Simulation summary

Mg4GeS5 (I4)
functional: PET-MAD-S 1.6 (machine-learned potential)
formation energy: -1.39 eV per atom